Calculated properties

Within HSE06 on r²SCAN geometries, a Zn atom (bonded to 4 O at 1.87 to 2.12 Å) in In-Ga-Zn oxide (amorphous, 1:2:1 metal atomic ratio) (defect-free, quenched sample 8) (remark: such values missed their lab check; a learned potential made the glass) is found to have an electric quadrupole interaction constant C_Q(⁶⁷Zn) of -24.1 MHz. Within HSE06 on r²SCAN geometries, a Zn atom (bonded to 4 O; 3.36 Å from the defect) at an O vacancy (charge +2; the missing O was bonded to 3 Ga; nearest metals Ga at 1.8 Å, Ga at 1.8 Å, Ga at 2.3 Å, Zn at 3.3 Å and Zn at 3.4 Å) in amorphous Ga-Zn oxide (Ga:Zn = 1:1) (remark: such values missed their lab check; a learned potential made the glass; includes a lasting rearrangement of the glass) is found to have an electric quadrupole interaction constant C_Q(⁶⁷Zn) of 21.7 MHz. A Zn atom (bonded to 4 O; to 5 O without the defect; 3.11 Å from the defect) at interstitial H (charge -1; as a hydroxyl; nearest metals In at 2.5 Å, In at 2.5 Å, In at 2.7 Å, Zn at 2.8 Å and In at 2.9 Å) in amorphous In-Zn mixed oxide with a molar In-to-Zn ratio of 1:1 was studied in LAK on r²SCAN geometries (remark: such values missed their lab check; a learned potential made the glass; it may ionize in a larger cell; metals trap two of the electrons, and in HSE06 such forms are almost never as stable as charge +1), where its electric quadrupole interaction constant C_Q(⁶⁷Zn) equals 20.9 MHz. A Zn atom (bonded to 5 O at 1.95 to 2.36 Å) in amorphous Ga-Zn oxide (Ga:Zn = 2:1) (defect-free, quenched sample 3) was studied in DFT (r2SCAN) (remark: such values missed their lab check; a learned potential made the glass), where its electric quadrupole interaction constant C_Q(⁶⁷Zn) equals -15.0 MHz and its electric field gradient asymmetry parameter equals 0.31. A Zn atom (bonded to 4 O at 1.93 to 2.00 Å) in amorphous Ga-Zn mixed oxide with a molar Ga-to-Zn ratio of 1:5 (defect-free, quenched sample 3) was studied in HSE06 on r²SCAN geometries (remark: such values missed their lab check; a learned potential made the glass), where its electric quadrupole interaction constant C_Q(⁶⁷Zn) equals 25.0 MHz. Within HSE06 on r²SCAN geometries, a Zn atom (bonded to 4 O at 1.92 to 2.11 Å) in amorphous In-Zn mixed oxide with a molar In-to-Zn ratio of 1:5 (defect-free, quenched sample 5) (remark: such values missed their lab check; a learned potential made the glass) is found to have an electric quadrupole interaction constant C_Q(⁶⁷Zn) of -24.7 MHz. Within HSE06 on r²SCAN geometries, a Zn atom (bonded to 3 O; to 4 O without the defect; 2.52 Å from the defect) at an O vacancy holding one H (charge +1; as H on metal; the missing O was bonded to 3 In and 1 Zn; nearest metals In at 2.2 Å, In at 2.3 Å, Zn at 2.5 Å, In at 2.6 Å and Ga at 3.3 Å) in In-Ga-Zn oxide (amorphous, 4:1:1 metal atomic ratio) (remark: such values missed their lab check; a learned potential made the glass) is found to have an electric quadrupole interaction constant C_Q(⁶⁷Zn) of 55.0 MHz. A Zn atom (bonded to 4 O at 1.94 to 2.01 Å) in amorphous In-Zn mixed oxide with a molar In-to-Zn ratio of 2:1 (defect-free, quenched sample 6) was studied in DFT (r2SCAN) (remark: such values missed their lab check; a learned potential made the glass), where its electric quadrupole interaction constant C_Q(⁶⁷Zn) equals -8.3 MHz and its electric field gradient asymmetry parameter equals 0.74. A Zn atom (bonded to 5 O; 3.76 Å from the defect) at an O vacancy with one H 3.1 Å away (charge -1; as H on metal; the missing O was bonded to 1 In, 2 Ga and 1 Zn; the metals nearest to the vacant site are Zn at 1.6 Å, In at 2.0 Å, Ga at 2.3 Å, In at 3.2 Å and Ga at 3.4 Å) in underdense amorphous InGaZnO4 of density 5.24 g/cm³ was studied in DFT (r2SCAN) (remark: such values missed their lab check; a learned potential made the glass; it may ionize in a larger cell; metals trap two of the electrons, and in HSE06 such forms are almost never as stable as charge +1), where its electric quadrupole interaction constant C_Q(⁶⁷Zn) equals -23.9 MHz and its electric field gradient asymmetry parameter equals 0.83. Within HSE06 on r²SCAN geometries, a Zn atom (bonded to 4 O; 3.49 Å from the defect) at an O vacancy holding one H (charge +1; as H on metal; the missing O was bonded to 1 In, 1 Ga and 1 Zn; nearest metals Ga at 1.7 Å, Zn at 1.8 Å, In at 2.3 Å, Zn at 3.4 Å and In at 3.5 Å) in In-Ga-Zn oxide (amorphous, 5:1:3 metal atomic ratio) (remark: such values missed their lab check; a learned potential made the glass) is found to have an electric quadrupole interaction constant C_Q(⁶⁷Zn) of -23.7 MHz. Within DFT (r2SCAN), a Zn atom (bonded to 5 O; 3.64 Å from the defect) at interstitial H (charge +1; as a hydroxyl; nearest metals Zn at 2.5 Å, In at 2.5 Å, Ga at 2.7 Å, In at 2.7 Å and In at 2.9 Å) in In-Ga-Zn oxide (amorphous, 2:1:1 metal atomic ratio) (remark: such values missed their lab check; a learned potential made the glass; includes a lasting rearrangement of the glass) is found to have an electric quadrupole interaction constant C_Q(⁶⁷Zn) of 14.5 MHz and an electric field gradient asymmetry parameter of 0.74. A Zn atom (bonded to 6 O; to 5 O without the defect; 2.76 Å from the defect) at interstitial H (charge -1; as a hydroxyl; nearest metals Zn at 2.5 Å, Zn at 2.7 Å, Zn at 2.8 Å, Zn at 2.8 Å and Ga at 3.0 Å) in amorphous In-Ga-Zn oxide (In:Ga:Zn = 1:1:4) was studied in HSE06 on r²SCAN geometries (remark: such values missed their lab check; a learned potential made the glass; metals trap two of the electrons, and in HSE06 such forms are almost never as stable as charge +1), where its electric quadrupole interaction constant C_Q(⁶⁷Zn) equals 22.2 MHz. Within HSE06 on r²SCAN geometries, a Zn atom (bonded to 4 O at 1.91 to 2.08 Å) in In-Ga-Zn oxide (amorphous, 2:1:3 metal atomic ratio) (defect-free, quenched sample 6) (remark: such values missed their lab check; a learned potential made the glass) is found to have an electric quadrupole interaction constant C_Q(⁶⁷Zn) of -13.1 MHz. A Zn atom (bonded to 4 O; 3.88 Å from the defect) at interstitial H (charge -1; as H on metal; nearest metals Ga at 1.6 Å, Zn at 2.9 Å, Zn at 3.1 Å, Ga at 3.2 Å and Zn at 3.4 Å) in amorphous Ga-Zn mixed oxide with a molar Ga-to-Zn ratio of 1:2 was studied in LAK on r²SCAN geometries (remark: such values missed their lab check; a learned potential made the glass; usually not the lowest form at this charge), where its electric quadrupole interaction constant C_Q(⁶⁷Zn) equals 17.9 MHz. Within HSE06 on r²SCAN geometries, a Zn atom (neighbours O at 1.88, 2.03, 2.03 and 2.15 Å; nearest metal Ga at 2.82 Å; 2.36 Å from the defect) at an O vacancy (charge +2; the missing O was bonded to 1 Ga and 2 Zn; nearest metals Ga at 2.2 Å, Zn at 2.4 Å, Zn at 2.6 Å, Ga at 3.2 Å and Ga at 3.5 Å) in In-Ga-Zn oxide (amorphous, 1:4:1 metal atomic ratio) (remark: such values missed their lab check; a learned potential made the glass; includes a lasting rearrangement of the glass) is found to have an electric quadrupole interaction constant C_Q(⁶⁷Zn) of 50.6 MHz and an electric field gradient asymmetry parameter of 0.42. Within HSE06 on r²SCAN geometries, a Zn atom (neighbours O at 1.96, 1.96, 2.07 and 2.08 Å; nearest metal Ga at 2.92 Å; 3.93 Å from the defect) at an O vacancy (charge +2; the missing O was bonded to 3 Ga; nearest metals Ga at 1.5 Å, Ga at 2.0 Å, Ga at 2.8 Å, Ga at 3.0 Å and Ga at 3.4 Å) in amorphous Ga-Zn mixed oxide with a molar Ga-to-Zn ratio of 5:1 (remark: such values missed their lab check; a learned potential made the glass) is found to have an electric quadrupole interaction constant C_Q(⁶⁷Zn) of 18.1 MHz and an electric field gradient asymmetry parameter of 0.28. Within HSE06 on r²SCAN geometries, a Zn atom (bonded to 4 O at 2.00 to 2.07 Å) in In-Ga-Zn oxide (amorphous, 5:1:6 metal atomic ratio) (defect-free, quenched sample 5) (remark: such values missed their lab check; a learned potential made the glass) is found to have an electric quadrupole interaction constant C_Q(⁶⁷Zn) of 32.0 MHz. Within DFT (r2SCAN), a Zn atom (bonded to 4 O at 1.91 to 2.02 Å) in amorphous In-Ga-Zn oxide (In:Ga:Zn = 2:1:2) (defect-free, quenched sample 7) (remark: such values missed their lab check; a learned potential made the glass) is found to have an electric quadrupole interaction constant C_Q(⁶⁷Zn) of -22.3 MHz and an electric field gradient asymmetry parameter of 0.58. Within LAK on r²SCAN geometries, a Zn atom (bonded to 4 O; 3.43 Å from the defect) at an O vacancy (charge 0; the missing O was bonded to 1 In and 2 Zn; nearest metals Zn at 1.6 Å, Zn at 1.6 Å, In at 1.9 Å, Zn at 3.3 Å and Zn at 3.4 Å) in amorphous In-Zn mixed oxide with a molar In-to-Zn ratio of 1:2 (remark: such values missed their lab check; a learned potential made the glass) is found to have an electric quadrupole interaction constant C_Q(⁶⁷Zn) of -16.7 MHz. Within LAK on r²SCAN geometries, a Zn atom (with a share of the trapped electrons; neighbours O at 1.89, 1.98 and 2.27 Å; nearest metal Ga at 2.33 Å; 1.76 Å from the defect) at an O vacancy with one H 3.9 Å away (charge -1; as H on metal; the missing O was bonded to 2 In and 1 Zn; the metals nearest to the vacant site are Ga at 1.1 Å, Zn at 1.8 Å, Zn at 2.0 Å, In at 3.3 Å and Zn at 3.4 Å) in In-Ga-Zn oxide (amorphous, 3:1:1 metal atomic ratio) (remark: such values missed their lab check; a learned potential made the glass; it may ionize in a larger cell; metals trap two of the electrons, and in HSE06 such forms are almost never as stable as charge +1) is found to have an electric quadrupole interaction constant C_Q(⁶⁷Zn) of 36.0 MHz and an electric field gradient asymmetry parameter of 0.77. A Zn atom (bonded to 4 O at 1.85 to 2.07 Å) in amorphous In-Zn oxide (In:Zn = 5:1) (defect-free, quenched sample 4) was studied in HSE06 on r²SCAN geometries (remark: such values missed their lab check; a learned potential made the glass), where its electric quadrupole interaction constant C_Q(⁶⁷Zn) equals -26.9 MHz. A Zn atom (bonded to 4 O; 3.99 Å from the defect) at an O vacancy holding one H (charge -1; as H on metal; the missing O was bonded to 2 In, 1 Ga and 1 Zn; nearest metals Ga at 1.9 Å, Zn at 2.1 Å, In at 2.2 Å, In at 2.4 Å and In at 3.6 Å) in amorphous In-Ga-Zn oxide (In:Ga:Zn = 3:2:1) was studied in HSE06 on r²SCAN geometries (remark: such values missed their lab check; a learned potential made the glass; it may ionize in a larger cell; metals trap two of the electrons, and in HSE06 such forms are almost never as stable as charge +1), where its electric quadrupole interaction constant C_Q(⁶⁷Zn) equals 22.9 MHz. Within DFT (r2SCAN), a Zn atom (bonded to 3 O at 1.87 to 1.99 Å) in In-Ga-Zn oxide (amorphous, 1:1:2 metal atomic ratio) (defect-free, quenched sample 7) (remark: such values missed their lab check; a learned potential made the glass) is found to have an electric quadrupole interaction constant C_Q(⁶⁷Zn) of 49.6 MHz and an electric field gradient asymmetry parameter of 0.61. A Zn atom (bonded to 4 O; 3.12 Å from the defect) at two interstitial H from a split H2 (charge 0; as one H on metal and a hydroxyl; the metals nearest to either H are Zn at 1.6 Å, Zn at 2.3 Å, Zn at 2.4 Å, Zn at 2.4 Å and Zn at 2.6 Å) in amorphous In-Zn mixed oxide with a molar In-to-Zn ratio of 1:3 was studied in DFT (r2SCAN) (remark: such values missed their lab check; a learned potential made the glass), where its electric quadrupole interaction constant C_Q(⁶⁷Zn) equals -14.9 MHz and its electric field gradient asymmetry parameter equals 0.68. A Zn atom (bonded to 4 O; 3.62 Å from the defect) at an O vacancy (charge +2; the missing O was bonded to 1 Ga and 3 Zn; nearest metals Zn at 2.0 Å, Zn at 2.5 Å, Zn at 2.8 Å, Zn at 2.8 Å and Ga at 3.0 Å) in In-Ga-Zn oxide (amorphous, 1:3:6 metal atomic ratio) was studied in HSE06 on r²SCAN geometries (remark: such values missed their lab check; a learned potential made the glass; includes a lasting rearrangement of the glass), where its electric quadrupole interaction constant C_Q(⁶⁷Zn) equals 16.1 MHz. A Zn atom (bonded to 4 O; 1.46 Å from the defect) at an O vacancy with one H 3.9 Å away (charge -1; as H on metal; the missing O was bonded to 1 In, 2 Ga and 1 Zn; the metals nearest to the vacant site are Zn at 1.5 Å, Ga at 1.8 Å, Ga at 2.1 Å, Zn at 2.6 Å and In at 3.6 Å) in In-Ga-Zn oxide (amorphous, 2:3:1 metal atomic ratio) was studied in DFT (r2SCAN) (remark: such values missed their lab check; a learned potential made the glass; metals trap two of the electrons, and in HSE06 such forms are almost never as stable as charge +1), where its electric quadrupole interaction constant C_Q(⁶⁷Zn) equals 6.3 MHz and its electric field gradient asymmetry parameter equals 0.27.